DFT results

When C10H14O4Pt (P-1) (at 3 GPa) is calculated with mBJ, the average electron effective mass is 2.77 mₑ.
When PtNiCu2Al6 (#156) (biaxial ε∥ = +1%, (0001) plane) is calculated with PET-OMat-S (machine-learned potential), the strain energy is 2.293 meV/atom and the average in-plane stress (tensile positive) is 2.408 GPa.
When Gd2BiO2 (#139) (biaxial ε∥ = +2%, (001) plane) is calculated with DFT (r2SCAN), the net magnetization is 2.8 μ_B/atom.
When Ca2RuBiO6 (#225) is calculated with DFT (r2SCAN), the net magnetization is 0.3 μ_B/atom.